When the reaction O-WF5* + BEt3 → O-WEtF4* + BEt2F (ligand swap with a co-reactant; following O-H* + WF6 → O-WF5* + HF; the grafted W is bonded to one O of the surface) on SiO2(101) surface (α-cristobalite) bearing 4.9 OH/nm² as single silanols (1.63 nm² simulation cell) is calculated with r²SCAN+rVV10, the Bader charge of the reacting W atom at the transition state is 3.31 e, the Bader charge of the reacting F atom at the transition state is -0.75 e, the Bader charge of the reacting B atom at the transition state is 2.04 e and the Bader charge of the reacting C atom at the transition state is -0.62 e.
When a Zn atom (bonded to 4 O; to 5 O without the defect; 2.59 Å from the defect) at an O vacancy holding one H (charge +1; as H on metal; the missing O was bonded to 1 In and 3 Zn; nearest metals Zn at 1.8 Å, Zn at 2.0 Å, In at 2.2 Å, Zn at 2.6 Å and Ga at 3.3 Å) in amorphous InGaZnO4 is calculated with HSE06 on r²SCAN geometries (remark: such values missed their lab check; a learned potential made the glass; the sign means little, as η is near 1), the quadrupole coupling C_Q of ⁶⁷Zn is -24.9 MHz.
When the net ALD reaction MoBr4(g) + 4 SiH4(g) → MoSi2(s) + 8 H2(g) + 2 SiBr2(g) is calculated with ωB97M(2) with measured sublimation enthalpies and rev-vdW-DF2's formation energy of the solid (remark: the same calculation in ωB97M-V missed its lab check), the reaction enthalpy at 298 K is -1.73 eV.
We ran r²SCAN+rVV10 on wurtzite Ga0.75Sc0.25N with Gd on 2.08% of the cation sites (stress-free, one quasi-random Ga35Sc12GdN48 cell) (remark: this method missed its lab check) and found that its optical permittivity perpendicular to c is 5.74 and its optical permittivity along c is 5.88.
We ran r²SCAN+rVV10 on one Ir atom on a free-standing octahedral (1T) HfS2 monolayer missing one S atom from its upper face (at the highest point of the minimum-energy path through the sheet) and found that its height above the sheet's mid-plane is 0.17 Å, its Bader charge of Ir is -0.83 e, its Hirshfeld moment of Ir is 0.54 μB, its net spin moment is 1 μB, its shortest Ir-S distance is 2.43 Å and its shortest Ir-Hf distance is 2.45 Å.
We ran CCSD(T)//ωB97X-D3(BJ) on gaseous S2Cl2 (name: disulfur dichloride) (remark: not checked against measurements) and found that its vertical electron affinity is 0.47 eV and its anion vertical detachment energy is 3.35 eV.
When an In atom (bonded to 5 O; 3.54 Å from the defect) at an O vacancy holding one H (charge -1; as H on metal; the missing O was bonded to 1 In, 1 Ga and 2 Zn; nearest metals In at 1.9 Å, Ga at 1.9 Å, Zn at 2.4 Å, Zn at 2.4 Å and Zn at 3.4 Å) in amorphous mixed oxide of indium, gallium and zinc in the atomic proportions 2:1:3 is calculated with LAK on r²SCAN geometries (remark: such values missed their lab check, which had only other elements; a learned potential made the glass; it may ionize in a larger cell; metals trap two of the electrons, and in HSE06 such forms are almost never as stable as charge +1), the quadrupole coupling C_Q of ¹¹⁵In is -298 MHz.
When the reaction [C6H6N]* + Mo(PhEt)2 → [C6H6N]Mo(PhEt)* + PhEt (Mo(PhEt)2 = bis(ethylbenzene)molybdenum) at a full inhibitor layer of aniline (bound by aniline + OH* → C6H6N* + H2O; 4.5 per nm²) on amorphous Al2O3 with 7.2 OH per nm² (1.11 nm² cell) is calculated with r²SCAN+rVV10 (remark: not checked against measurements; crowded by its periodic images; from a constrained structure, not a true saddle; one patch of a glass that a learned potential made; the slab has a lower form), the activation barrier (from the adsorbed state) is 4.34 eV.
We ran HSE06 on r²SCAN geometries on GaAs (F-43m) with Al on 6.25% of the Ga sites (1.4×10²¹ cm⁻³) (periodic array of neutral dopants, at the undoped r2SCAN lattice, no spin-orbit coupling) (remark: not checked against measurements) and found that its number of free carriers per dopant in the host's bands is 0.00, its computed band gap of the undoped host is 1.300 eV and its computed gap between the doped cell's filled and empty bands (at the sampled k-points) is 1.392 eV.
We ran r²SCAN on Zn-Zr co-doped wurtzite AlN with 8.33% Zn and 8.33% Zr on the cation sites (fully relaxed, single Al40Zn4Zr4N48 SQS) (remark: the same calculation in r2SCAN+rVV10 missed its lab check) and found that its electromechanical coupling kt² is 7.9 %.
When ScNi (Pm-3m) is calculated with r²SCAN + SOC (remark: not checked against measurements), the ballistic conductance per area (across the (001) plane) is 0.924 ×10¹⁵ S/m², the ballistic conductance per area (across the (110) plane) is 1.05 ×10¹⁵ S/m², the ballistic conductance per area (across the (111) plane) is 1.11 ×10¹⁵ S/m² and the ballistic conductance per area (mean over all planes) is 1.04 ×10¹⁵ S/m².
We ran ωB97X-D3(BJ) on the gas-phase silylation Cu(hfac)(vtms) + SiH4 → Cu(SiH3)(vtms) + Hhfac (Hhfac: hexafluoroacetylacetone (enol), hfac: hexafluoroacetylacetonate, vtms: vinyltrimethylsilane, SiC5H12) and found that its activation entropy at 298 K and 1 bar (from separated reactants, singlet path) is -134.4 J/(mol K) and its zero-point contribution to the activation enthalpy (from separated reactants, singlet path) is -4.1 kJ/mol.
When Mo(CO)6 adsorbed on a full inhibitor layer of 2,2,6,6-tetramethyl-3,5-heptanedione (enol) (bound by Hthd → C11H19O2* + ½ H2; 1.3 per nm²) on clean molybdenum (110) surface (1.54 nm² surface unit cell, gas-phase pressure of 10 Pa) is calculated with transition-state theory on optB88-vdW//r²SCAN+rVV10 (remark: not checked against measurements; it binds more strongly between the inhibitors; with estimated vibrations), the log10 of the equilibrium fractional coverage by the intact molecule, ignoring reactions (250 °C) is -9.0.
We ran rev-vdW-DF2//r²SCAN+rVV10 on the HCOOH/β-Si3N4(0001) adsorption system with site densities of 6.0 per nm² for OH and 6.0 per nm² for NH (molecularly adsorbed at 0.67 per nm²) (remark: not checked against measurements; the surface is metastable, as it has a lower form) and found that its adsorption energy (negative if bound) is -0.65 eV.
When extra H atom at an interstitial site near the amorphous HfO2/amorphous Al2O3 interface (host a-HfO2, depth from interface 2: 4.5 Å, bonded neighbors: 1 O at q = +1, 2 Hf at q = -1) is calculated with HSE06 (remark: one site in one model; the H stays a proton, with its electrons on the stack's own atoms; not converged with the cell's size; this method missed its lab check), the effective correlation energy U (charge 0) is -2.69 eV.
When SiH2Cl2 adsorption on NH2- and H-covered Si(100)-2×1, one NH2 and one H per dimer, all NH2 on the same side of the row (molecularly adsorbed at 0.85 per nm²) is calculated with r²SCAN+rVV10 (remark: at best metastable, as a reacted form is lower in r2SCAN+rVV10), the deformation energy of the surface is 0.26 eV, the deformation energy of the adsorbate is 0.73 eV, the interaction energy of the deformed adsorbate and surface is -1.47 eV, the nonlocal dispersion term of the adsorption energy is -0.29 eV, the zero-point energy change on adsorption is 0.03 eV and the highest harmonic wavenumber of the adsorbate is 2219 cm-1.
We ran B2GP-PLYP-D3(BJ)//ωB97X-D3(BJ) on the gas-phase dissociative electron attachment e⁻ + GeCl3(NHMe) → GeCl2(NHMe)⁻ + Cl (remark: not checked against measurements) and found that its thermochemical threshold energy at 0 K is 0.79 eV.
We ran r²SCAN+rVV10 on a short-circuited V(001)/PbTiO3(001)/V(001) capacitor with a tetragonal P4mm film (16 cation planes thick, ending in TiO2 below and PbO above, bcc V strained to fit the film, abrupt single-domain model) (remark: not checked against measurements; the electrode is strained by up to 7.9%) and found that its energy difference between the polarities (polarized up minus down) is -0.03 J/m².
When amorphous Al2Y (melt-quenched) is calculated with GGA-PBEsol (remark: a learned potential made the glass), the density of states at the Fermi level is 0.59 states/(eV atom) and the energy above the Fd-3m crystal is 0.242 eV/atom.
When an O atom (neighbours Ga at 1.85 Å (which has 4 O), Ga at 1.94 Å (4 O), Ga at 1.99 Å (5 O)) in amorphous Ga2O3 (defect-free, quenched sample 3, 1 eV broadening, energy scale calibrated to ZnO's measured peak) is calculated with r²SCAN with a full core hole (remark: such values missed their lab check; a learned potential made the glass), the onset of the O K-edge absorption (where the cross-section reaches 0.25 Mb) is 532.96 eV, the centroid of the O K-edge absorption (over 528 to 548 eV) is 538.69 eV, the peak energy of the O K-edge absorption (1st of 2 peaks) is 534.9 eV and the peak energy of the O K-edge absorption (2nd of 2 peaks) is 537.5 eV.
We ran GGA-PBEsol on intergranular oxygen diffusion along the Σ3(112)[1-10] symmetrical tilt boundary in fcc aluminum (remark: the same calculation in r2SCAN missed its lab check) and found that its energy of the substitutional O above the most stable state of O there is 0.59 eV and its energy of the interstitial O above the most stable state of O there is 0.00 eV.
When tetragonal (P42/nmc) Hf0.5Zr0.5O2 with Y on 6.25% of the cation sites and compensating vacancies on 1.56% of the O sites (clamped to the polar phase's (001) plane at 0% biaxial strain, in its own lowest orientation, one quasi-random Hf15Zr15Y2O63 cell) is calculated with LDA (remark: not checked against measurements; the tetragonal cell is distorted, and is tetragonal only on average), the mean optical permittivity is 5.26.
When the surface reaction CH3(ads) + O(ads) → CH2(ads) + OH(ads) on Ru(10-11) is calculated with r²SCAN+rVV10//rev-vdW-DF2 (remark: not checked against measurements), the reaction energy (each species adsorbed separately) is 0.27 eV.
We ran ωB97X-D3(BJ) on gaseous GaCl3(PH3) (name: trichloro(phosphine)gallium) and found that its zero-point energy is 0.857 eV, its lowest harmonic wavenumber is 59 cm-1 and its highest harmonic wavenumber is 2551 cm-1.
We ran ωB97M-V//ωB97X-D3(BJ) on the reactant complex of the gas-phase abstraction Cu(dmap)2 + H → Cu(CH3N(CH2)CH2CH(CH3)O)(dmap) + H2 (singlet; dmap: 1-dimethylamino-2-propoxide) (remark: not checked against measurements) and found that its enthalpy at 298 K relative to the separated reactants is -69.3 kJ/mol.
We ran HSE06 on r²SCAN geometries on an In atom (bonded to 5 O; to 6 O without the defect; 2.57 Å from the defect) at an O vacancy (charge +2; the missing O was bonded to 3 In and 1 Zn; nearest metals In at 2.4 Å, In at 2.6 Å, Zn at 2.6 Å, In at 2.7 Å and In at 3.3 Å) in amorphous mixed oxide of indium, gallium and zinc in the atomic proportions 4:1:1 (remark: such values missed their lab check, which had only other elements; a learned potential made the glass) and found that its quadrupole coupling C_Q of ¹¹⁵In is 377 MHz.
When P42/nmc tetragonal HfO2 containing 18.8% germanium on the metal sites (fully relaxed, single Hf26Ge6O64 SQS) is calculated with r²SCAN (remark: the same calculation in r2SCAN+rVV10 missed its lab check; the tetragonal cell is distorted, and is tetragonal only on average), the mean static permittivity (at fixed strain) is 26.1, the lowest principal static permittivity (at fixed strain) is 16.3, the middle principal static permittivity (at fixed strain) is 25.5 and the highest principal static permittivity (at fixed strain) is 36.4.
When polar orthorhombic (Pca21) HfO2 with Si on 6.25% of the cation sites ((111) film at -2% biaxial strain, one quasi-random Hf30Si2O64 cell) is calculated with r²SCAN+rVV10, the mean Born effective charge of Si is 4.35 e, the mean Born effective charge of Hf is 5.18 e and the mean Born effective charge of O is -2.56 e.
When a C-on-Ge substitution in GeSi3 (P-4m2) (alloy with an ordered atomic arrangement) is calculated with r²SCAN (remark: may be far off, from a poor partition), the Bader charge of the C atom (defect charge 0) is -2.50 e.
When an In atom (neighbours O at 2.10, 2.10, 2.19, 2.20, 2.23 and 2.31 Å; nearest metal Ga at 3.04 Å; 4.02 Å from the defect) at an O vacancy (charge +1; the missing O was bonded to 2 Ga and 1 Zn; nearest metals Ga at 1.6 Å, Ga at 1.9 Å, Zn at 2.1 Å, Zn at 3.0 Å and In at 3.2 Å) in amorphous In-Ga-Zn oxide (In:Ga:Zn = 2:1:2) is calculated with LAK on r²SCAN geometries (remark: a learned potential made the glass; this form is never the stable one in HSE06), the net s spin on the atom (in its PAW sphere) is 0.001 electrons, the net p spin on the atom (in its PAW sphere) is 0.000 electrons and the net d spin on the atom (in its PAW sphere) is 0.000 electrons.
We ran DD-PBE0 on one excess H2O in molecular or dissociated (2 OH) form in a-InGaZnO (In/Ga/Zn = 5/1/6) (at a site beside a void where it rests at charge 0 as two hydroxyls, with O bonded to Zn at 1.99 Å, In at 2.30 Å, In at 2.47 Å, and O bonded to Zn at 2.01 Å, Zn at 2.03 Å, In at 2.16 Å) (remark: a learned potential made the glass; not checked against measurements, and a related check on crystals missed; one site in one model) and found that its energy as two hydroxyls less that as the whole molecule is -0.59 eV.
When an O atom (bonded to 1 In, 1 Ga and 2 Zn; 3.20 Å from the defect) at an O vacancy (charge +2; the missing O was bonded to 1 In and 3 Zn; nearest metals Zn at 2.0 Å, Zn at 2.3 Å, In at 2.4 Å, Zn at 2.6 Å and Zn at 3.3 Å) in amorphous mixed oxide of indium, gallium and zinc in the atomic proportions 1:1:4 is calculated with HSE06 on r²SCAN geometries (remark: such values missed their lab check; a learned potential made the glass), the quadrupole coupling C_Q of ¹⁷O is 4.63 MHz.